DFT results

crystal & symmetry & case & theory & remark & result \\
\hline
C10H8Br2Cl2N2Pd & P-1 & at 1 GPa & rVV10 & without LO-TO splitting & top optical phonon 3158 cm⁻¹ \\
CuAgCdSiSe$_{2}$Te$_{2}$ & Ama2 & - & HSE06 & - & energy relative to the C2 order 7.052 meV/atom \\
SnGaBr$_{5}$ & Immm & - & HSE06 & - & calculated smallest direct gap 1.988 eV \\
Mn$_{5}$Fe$_{2}$Pd$_{7}$ & P4/mmm & - & HSE06 & not the ground state; doubtful: the cell isn't fully relaxed & density of states within about 0.4 eV of the Fermi level 0.380 states/eV per atom; spin polarisation near the Fermi level -38.89 %; largest spin moment on one atom 4.474 μB \\
C$_{12}$O$_{12}$Ru$_{4}$S$_{4}$ & I-43m & - & r2SCAN+rVV10 & doubtful & shortest distance from C to its first shell of neighbours 1.141 Å; longest distance from C to its first shell of neighbours 1.141 Å \\
LiLa$_{2}$AgO$_{2}$Se$_{2}$ & P-4m2 & - & HSE06 & - & energy of formation -2.41 eV per atom \\
MgAg$_{2}$GeSe$_{4}$ & Ama2 & - & PBEsol & - & median energy of the optical transitions 3.131 eV; energy relative to the I-4 order 8.530 meV/atom \\
Ti$_{3}$TaTl$_{2}$C$_{2}$ & P3m1 & - & r²SCAN & - & density of states within about 0.2 eV of the Fermi level 0.365 states/eV per atom; shear modulus (Hill average) 89.68 GPa; Young's modulus (Hill average) 222.0 GPa; elastic constant C11 265.4 GPa; elastic constant C12 56.43 GPa; elastic constant C13 95.72 GPa \\